Computed values

At the DFT (r2SCAN) level, TbNiB₄ (terbium nickel boride) (I4/mmm, No. 139) (remark: metallic, and in good metals electrons carry most of the heat) shows a bulk over shear modulus of 1.31, a longitudinal sound speed of 7.45 km/s, a transverse sound speed of 4.58 km/s, a mean sound speed of 5.05 km/s, a Debye temperature of 698 K and a minimum lattice thermal conductivity of 2.0 W/(m K).